Computed values

crystal  symmetry  functional  mean hole mass [mₑ]
Cs₂Ge₂IBr₅  Pm  r2SCAN+rVV10, averaged at 300 K  0.12
NaCu3O2  Ibam  r2SCAN, averaged at 300 K  1.534
Sb2O3  Pccn  r2SCAN, averaged at 300 K  1.26
CaZn₂O₃  Pmn2₁  r2SCAN, averaged at 300 K  2.757